Calculated properties

Task: estimate the r2SCAN+rVV10 result for the reaction O-H* + HfCl4 → O-HfCl3* + HCl at a full inhibitor layer of pivalic acid (bound by tBuCOOH + OH* → C5H9O2* + H2O; 2.8 per nm²), less one molecule per cell, on amorphous SiO2 surface bearing 4.1 OH groups per nm² (1.45 nm² cell) (remark: one patch of a glass that a learned potential made; the slab has a lower form).
Answer: r‡(H–Cl) for the reacting atoms 1.43 Å, r‡(Hf–O) for the reacting atoms 2.12 Å, r‡(O–H) for the reacting atoms 1.41 Å and r‡(Hf–Cl) for the reacting atoms 2.71 Å